First-principles data

Formula & Symmetry & Case & Theory & Remark & Dipolar hyperfine constant T for ⁴⁷Ti (A∥ = a_iso + 2T) [MHz] \\
\hline
rutile (titanium dioxide) & - & point defect W_Ti, charge 0, spin 1, about Cs symmetry, nucleus: Ti with 6 O at 1.88 to 2.01 Å, 2.89 Å from the atom with the most spin & PBEsol on HSE06 geometries & hardly checked against measurements for such a metal; the orbital term is left out, and may be large & -0.82 \\
wurtzite aluminum nitride & P6_3mc, no. 186 & Ti_Al-O_N, charge -1, spin 3/2, about C1 symmetry, nucleus: Ti with 3 N at 2.06 to 2.21 Å and 1 O at 2.16 Å, part of the defect and with the most spin & HSE06 & transition-metal guests' couplings missed their lab check; the orbital term is left out, and may be large & -2.04 \\
magnesium oxide (MgO) & Fm-3m, no. 225 & Ti_Mg-Ga_Mg, charge -1, spin 1, about C2v symmetry, nucleus: Ti with 6 O at 2.16 to 2.28 Å, part of the defect and with the most spin & r2SCAN on HSE06 geometries & transition-metal guests' couplings missed their lab check; the orbital term is left out, and may be large; in a test radical the isotropic part was over 25% off the all-electron value & -6.67 \\
β-Ga2O3 & C2/m & Ti on Ga's site, charge 0, spin 1/2, on the Ga site with 6 O at a mean 2.00 Å, about Cs symmetry, nucleus: Ti with 6 O at 1.96 to 2.14 Å, part of the defect and with the most spin & PBEsol on HSE06 geometries & transition-metal guests' couplings missed their lab check; the orbital term is left out, and may be large & 12.0 \\
monoclinic zirconia & - & Ti_Zr-F_O, charge 0, spin 1/2, on the O site with 3 Zr at a mean 2.09 Å, about C1 symmetry, nucleus: Ti with 6 O at 2.03 to 2.27 Å and 1 F at 2.14 Å, part of the defect and with the most spin & DD-PBE0 on HSE06 geometries & transition-metal guests' couplings missed their lab check; the orbital term is left out, and may be large & 17.4 \\
HfO2 & Pca21 & Ti on Hf's site next to interstitial H, charge -3, spin 1, about C1 symmetry, nucleus: Ti with 7 O at 2.18 to 2.41 Å, part of the defect and with the most spin & DD-PBE0 on HSE06 geometries & transition-metal guests' couplings missed their lab check; the electron may be partly the host's own; the orbital term is left out, and may be large & -2.04 \\